Simulation summary

CdZnSe2 [R3m] by DFT-PBEsol → G_Hill 20.35 GPa, E_VRH 54.52 GPa, structural energy difference relative to the P-4m2 form 11.53 meV per atom
ordered PtSe0.5Te1.5 [Pm] by r2SCAN+rVV10 (remark: doubtful: it includes the strain energy of another functional's geometry) → formation energy -0.42 eV atom⁻¹
WReS4 [P-6m2] by DFT-PBEsol → total magnetic moment per atom 0.00 μ_B/atom
ZnSc2SiO6 [I4/m], at 8 GPa by rigid-ion Morse (force field) → cell volume per atom 9.8 Å³/atom
ordered Cd0.5Zn0.5F2 [Cmmm], -3% uniaxial strain along [100] by DFT-PBEsol (remark: without LO-TO splitting) → highest optical phonon frequency at Γ 500 1/cm
Cd5ZnS6 [R3] by DFT-PBEsol → direction-averaged hole mass mh (harmonic mean) 0.334 mₑ
Heusler VFe2Sn by DFT-PBE (remark: not the ground state) → electronic DOS in a window of about ±0.2 eV centered on the Fermi energy 1.054 states/eV per atom
LuAgF4 [R-3m] by DFT-PBE (remark: doubtful) → cell volume per atom 15.0 Å³/atom